Computed values

HfO2 on In3GaZn2O8 (both amorphous), In atom (bonded to 5 O at 2.04 to 2.34 Å; 2.2 Å from the defect's centre; 3.1 Å into the amorphous In3GaZn2O8 from the interface) at an O vacancy (charge +2; 4.0 Å into the amorphous In3GaZn2O8 from the interface) in a stack by HSE06 ΔSCF (remark: atoms' shifts narrowly missed their lab check; one small model of the interface; atoms move off their sites; the defect has rebonded away from its first site) -> core-level In 3d binding-energy shift (relative to the mean line inside the amorphous In3GaZn2O8 without the defect) 0.88 eV
amorphous ternary oxide containing indium and zinc in a mole ratio of 1 to 2, In atom (neighbours O at 2.03, 2.09, 2.11, 2.21 and 2.28 Å; nearest metal Zn at 2.92 Å), pristine structure from quench run 4 by LAK ΔSCF on r2SCAN geometries (remark: not checked against measurements; a learned potential made the glass) -> core-level In 3d binding-energy shift (relative to its element's mean in the defect-free film) -0.04 eV
amorphous multicomponent oxide with In, Ga and Zn cations in a mole ratio of 1:4:1, nearest metal to an H on metal at interstitial H (charge -1) by r2SCAN ΔSCF (remark: not checked against measurements; a learned potential made the glass; without the cell's charged background, about 0.2 eV higher per unit of positive charge; some sites include a lasting rearrangement of the glass; most sites probably have a lower form) -> core-level In 3d binding-energy shift (relative to its element's mean in the defect-free film, mean over 6 sites where that is In) -0.17 eV, core-level In 3d binding-energy shift (relative to its element's mean in the defect-free film, lowest of 6 sites where that is In) -0.51 eV, core-level In 3d binding-energy shift (relative to its element's mean in the defect-free film, highest of 6 sites where that is In) 0.16 eV, core-level In 3d binding-energy shift (relative to its element's mean in the defect-free film, mean over the 3 sites where it's bonded to 4 O and 1 H) -0.21 eV, core-level In 3d binding-energy shift (relative to its element's mean in the defect-free film, mean over the 3 sites where it's bonded to 5 O and 1 H) -0.13 eV, core-level Zn 2p binding-energy shift (relative to its element's mean in the defect-free film, mean over 5 sites where that is Zn) 0.03 eV
amorphous multicomponent oxide with In, Ga and Zn cations in a mole ratio of 5:1:6, In atom (neighbours O at 2.05, 2.08, 2.12, 2.18 and 2.21 Å; nearest metal In at 3.03 Å; 2.67 Å from the defect) at interstitial H (charge +1; as a hydroxyl; nearest metals In at 2.6 Å, In at 2.7 Å, In at 2.7 Å, Zn at 2.9 Å and Ga at 2.9 Å) by LAK ΔSCF on r2SCAN geometries (remark: not checked against measurements; a learned potential made the glass; includes a lasting rearrangement of the glass; without the cell's charged background, about 0.2 eV higher per unit of positive charge) -> core-level In 3d binding-energy shift (relative to its element's mean in the defect-free film) -0.06 eV
amorphous In-Ga-Zn oxide (In:Ga:Zn = 3:1:1), In atom (with a share of the trapped electrons; neighbours O at 2.08, 2.14 and 2.17 Å; nearest metal In at 2.93 Å; 5.39 Å from the defect) at interstitial H (charge -1; as a hydroxyl; nearest metals Ga at 2.5 Å, In at 2.6 Å, In at 2.6 Å, Ga at 2.6 Å and In at 3.1 Å) by LAK ΔSCF on r2SCAN geometries (remark: not checked against measurements; a learned potential made the glass; metals trap two of the electrons, and in HSE06 such forms are almost never as stable as charge +1; without the cell's charged background, about 0.2 eV higher per unit of positive charge) -> core-level In 3d binding-energy shift (relative to its element's mean in the defect-free film) -0.05 eV
amorphous ternary oxide containing indium and zinc in a mole ratio of 5 to 1, In atom (with a share of the trapped electrons; neighbours O at 2.16, 2.16, 2.19 and 2.33 Å; nearest metal In at 2.93 Å; 1.87 Å from the defect) at an O vacancy (charge 0; the missing O was bonded to 3 In; nearest metals In at 1.5 Å, In at 1.9 Å, In at 2.7 Å, In at 2.8 Å and Zn at 2.9 Å) by LAK ΔSCF on r2SCAN geometries (remark: not checked against measurements; a learned potential made the glass) -> core-level In 3d binding-energy shift (relative to its element's mean in the defect-free film) -0.09 eV
amorphous ternary oxide containing indium and gallium in a mole ratio of 3 to 1, In atom (with a share of the trapped electrons; neighbours O at 2.13, 2.14 and 2.24 Å; nearest metal In at 2.78 Å; 1.3 Å from the defect) at an O vacancy with one H 2.3 Å away (charge -1; as H on metal; the missing O was bonded to 3 In; the metals nearest to the vacant site are In at 1.3 Å, In at 2.0 Å, In at 2.5 Å, In at 3.7 Å and In at 3.8 Å) by r2SCAN ΔSCF (remark: not checked against measurements; a learned potential made the glass; the structure isn't a minimum in HSE06; it may ionize in a larger cell; metals trap two of the electrons, and in HSE06 such forms are almost never as stable as charge +1; without the cell's charged background, about 0.2 eV higher per unit of positive charge) -> core-level In 3d binding-energy shift (relative to its element's mean in the defect-free film) -0.28 eV
amorphous ternary oxide containing indium and gallium in a mole ratio of 1 to 1, In atom (neighbours O at 2.01, 2.12, 2.13, 2.23 and 2.27 Å; nearest metal Ga at 3.37 Å; 2.29 Å from the defect) at an O vacancy (charge +2; the missing O was bonded to 3 In and 1 Ga; nearest metals In at 2.1 Å, Ga at 2.2 Å, In at 2.3 Å, In at 2.6 Å and Ga at 3.4 Å) by LAK ΔSCF on r2SCAN geometries (remark: not checked against measurements; a learned potential made the glass; without the cell's charged background, about 0.2 eV higher per unit of positive charge) -> core-level In 3d binding-energy shift (relative to its element's mean in the defect-free film) 0.31 eV
amorphous ternary oxide containing indium and gallium in a mole ratio of 1 to 5, metal with a share of the trapped electrons at interstitial H (charge -1; with two electrons trapped on metals) by r2SCAN ΔSCF (remark: not checked against measurements; a learned potential made the glass; without the cell's charged background, about 0.2 eV higher per unit of positive charge; some sites may ionize in a larger cell; most sites include a lasting rearrangement of the glass; most sites are probably less stable than at charge +1) -> core-level In 3d binding-energy shift (relative to its element's mean in the defect-free film, mean over 23 sites where that is In) -0.44 eV, core-level In 3d binding-energy shift (relative to its element's mean in the defect-free film, lowest of 23 sites where that is In) -0.90 eV, core-level In 3d binding-energy shift (relative to its element's mean in the defect-free film, highest of 23 sites where that is In) -0.07 eV, core-level In 3d binding-energy shift (relative to its element's mean in the defect-free film, mean over the 3 sites where it's bonded to 3 O) -0.46 eV, core-level In 3d binding-energy shift (relative to its element's mean in the defect-free film, mean over the 16 sites where it's bonded to 4 O) -0.47 eV, core-level In 3d binding-energy shift (relative to its element's mean in the defect-free film, mean over the 4 sites where it's bonded to 5 O) -0.33 eV
amorphous multicomponent oxide with In, Ga and Zn cations in a mole ratio of 2:3:1, In atom (with a share of the trapped electrons; neighbours O at 2.18, 2.18 and 2.45 Å; nearest metal Zn at 2.77 Å; 3.02 Å from the defect) at interstitial H (charge -1; as a hydroxyl; nearest metals Zn at 2.3 Å, Ga at 2.5 Å, In at 2.7 Å, In at 3.0 Å and Ga at 3.1 Å) by HSE06 ΔSCF on r2SCAN geometries (remark: not checked against measurements; a learned potential made the glass; it may ionize in a larger cell; metals trap two of the electrons, and in HSE06 such forms are almost never as stable as charge +1; includes a lasting rearrangement of the glass; without the cell's charged background, about 0.2 eV higher per unit of positive charge) -> core-level In 3d binding-energy shift (relative to its element's mean in the defect-free film) -0.94 eV
amorphous ternary oxide containing indium and gallium in a mole ratio of 2 to 1, In atom (neighbours O at 2.09, 2.16, 2.16, 2.30 and 2.33 Å; H at 1.80 Å; nearest metal Ga at 3.06 Å; 1.8 Å from the defect) at an O vacancy holding one H (charge -1; as H on metal; the missing O was bonded to 2 In and 2 Ga; nearest metals In at 1.9 Å, Ga at 2.1 Å, In at 2.2 Å, Ga at 2.3 Å and Ga at 3.4 Å) by LAK ΔSCF on r2SCAN geometries (remark: not checked against measurements; a learned potential made the glass; it may ionize in a larger cell; metals trap two of the electrons, and in HSE06 such forms are almost never as stable as charge +1; includes a lasting rearrangement of the glass; without the cell's charged background, about 0.2 eV higher per unit of positive charge) -> core-level In 3d binding-energy shift (relative to its element's mean in the defect-free film) -0.48 eV
amorphous ternary oxide containing indium and zinc in a mole ratio of 2 to 1, In atom (with a share of the trapped electrons; neighbours O at 2.08, 2.25, 2.36 and 2.49 Å; nearest metal Zn at 2.76 Å; 1.8 Å from the defect) at an O vacancy with one H 4.4 Å away (charge -1; as H on metal; the missing O was bonded to 2 In and 2 Zn; the metals nearest to the vacant site are In at 1.8 Å, In at 2.0 Å, Zn at 2.2 Å, Zn at 3.2 Å and In at 3.5 Å) by LAK ΔSCF on r2SCAN geometries (remark: not checked against measurements; a learned potential made the glass; the structure isn't a minimum in HSE06; it may ionize in a larger cell; metals trap two of the electrons, and in HSE06 such forms are almost never as stable as charge +1; without the cell's charged background, about 0.2 eV higher per unit of positive charge) -> core-level In 3d binding-energy shift (relative to its element's mean in the defect-free film) -0.31 eV